Computed values

DFT-r2SCAN gives CoPt2 [P-3m1] a mean atomic volume of 14 A^3/atom.